monoclinic Ba2UP2O10 (C2/m, monoclinic)
functional: GGA-PBEsol
hole mass (harmonic mean over directions): 2.947 m_e

GeSn$_{11}$ (P31m)
functional: PET-OMAD-S (machine-learned potential)
shear modulus (Hill average): 17.20 GPa
Young's modulus (Hill average): 45.23 GPa
elastic constant C11: 64.62 GPa
elastic constant C12: 31.00 GPa
elastic constant C13: 25.35 GPa
elastic constant C33: 73.78 GPa

Fe$_3$Co$_5$Pd$_2$ (P3m1)
functional: EAM (force field)
remark: without LO-TO splitting
highest zone-center phonon frequency: 303 cm-1

ZrCoNi$_2$Al$_4$ (P4/mmm)
functional: MS-B86bl
volume: 13.7 Å³/atom

CaP$_2$O$_4$ (I4/mmm)
functional: GGA-PBEsol
formation energy: -1.72 eV/atom

TeAsI (P3m1)
functional: RPA@r2SCAN
formation energy: -0.18 eV/atom

C9H7N5 (P-1), at 4.5 GPa
functional: DFT-LDA
calculated smallest direct gap: 3.397 eV

Mn$_3$Sn (Fm$\bar{3}$m), [001] axis strained uniaxially by -1.5%
functional: GGA-PBEsol
remark: not the ground state
calculated band gap: 0.00 eV
expt.: unstrained Mn3Sn (P63/mmc): band gap 0 eV (a metal, no gap)

Ta$_4$IrCu$_3$Al$_4$ (Amm2), at 10 GPa
functional: GGA-PBEsol
volume: 13.9 Å³/atom

MnZnCu$_2$Te$_4$ (P$\bar{4}$2m)
functional: HSE
remark: not the ground state
largest spin moment on one atom: 4.268 μB

MoCo2Ni (P4/mmm)
functional: vdW-DF-C09
lowest optical phonon at the zone centre (negative if imaginary): 143.5 cm⁻¹

ordered Ba$_{0.25}$Sr$_{0.75}$S (P4/mmm)
functional: AM05
lowest optical phonon at the zone centre (negative if imaginary): 51.69 cm⁻¹

Ti$_5$SnSi$_2$ (I4/mcm)
functional: SevenNet-0 (machine-learned potential)
lowest optical phonon at the zone centre (negative if imaginary): 99.63 cm⁻¹

SrHfP$_2$O$_8$ (P$\bar{3}$m1)
functional: HSE
calculated band gap: 6.06 eV

K$_5$AgO$_2$Se (P4/mmm), [001] axis strained uniaxially by +2%
functional: r²SCAN
volume: 28.6 Å³/atom

K$_5$AuO$_2$Se (P4/mmm)
functional: MACE-MPA-0 (machine-learned potential)
formation energy: -1.15 eV/atom